{"compound": "corundum (Al2O3)", "system": "Ge–Ca complex (Ge(Al)–Ca(Al)), charge -1, spin 1/2, about C3 symmetry", "method": "hybrid DFT (HSE06)", "remark": "this charge is never the stable one", "spin population summed over all Al atoms [electrons]": 0.02, "spin population summed over all Ca atoms [electrons]": 0.00, "spin population summed over all Ge atoms [electrons]": 0.40, "spin population summed over all O atoms [electrons]": 0.58}
{"compound": "2H-AlN", "system": "Pd on the Al site, charge +2, spin 1/2, about Cs symmetry", "method": "r2SCAN on HSE06 geometries", "spin population summed over all Al atoms [electrons]": 0.04, "spin population summed over all N atoms [electrons]": 0.61, "spin population summed over all Pd atoms [electrons]": 0.35}